Calculated properties

[rev-vdW-DF2 with HSE06 band edges] Ga₇AlAs₈ (F4̄3m), point defect Wᵢ, atomically ordered alloy, each species in equilibrium with its pure elemental phase (remark: a lower state may be missing; not checked against measurements): ΔH_f (E_F = E_VBM + E_g/2) = 4.74 eV, thermodynamically stable charge state at E_F = E_VBM + E_g/2 = 1 e
[rev-vdW-DF2 with HSE06 band edges] Al2SbAs (P-4m2), Sn on As's site, an ordered alloy, with the pure elements as reservoirs (remark: not checked against measurements): ΔH_f (E_F = E_VBM + E_g/2) = 1.93 eV, thermodynamically stable charge state at E_F = E_VBM + E_g/2 = -1 e